First-principles data

cubic Co<sub>8</sub>N (Fm-3m) by r2SCAN → formation enthalpy 0.1 eV per atom
tetragonal Sr<sub>3</sub>Cd<sub>2</sub>Sb<sub>2</sub>F<sub>4</sub> (I4/mmm) by r²SCAN+rVV10 → formation enthalpy -2.6 eV per atom